Q: What does DFT-r2SCAN give for the recoil ejection of SiF2 from the surface of initially bare β-Si3N4(10-10), then modified (added HF: 6.8 per nm²) (kick along the outward normal to the group SiF2 as a whole, which has 2 Si-N bonds to the surface and whose Si lies 2.26 Å below the highest atom, 1.32 nm² cell at 0 K) (remark: not checked against measurements)?
A: The frozen-fragment dissociation energy for loss of neutral SiF2 is 8.16 eV.